Within PBEsol + spin-orbit coupling, NiCuAuZn (Pmmm) is found to have a plasma energy of 5.0 eV, a root mean square Fermi speed of 0.71 ×10⁶ m/s, a coupling weighted logarithmic mean phonon energy of 14 meV, a coupling weighted root mean square phonon energy of 17 meV, a lambda times mean square phonon energy of 36 meV² and a phonon energy below which half of lambda lies of 14 meV.

Within PBEsol, Ba4Nb14O23 (Cmmm) is found to have a plasma energy (a) of 1.4 eV, a plasma energy (b) of 1.6 eV and a plasma energy (c) of 3.1 eV.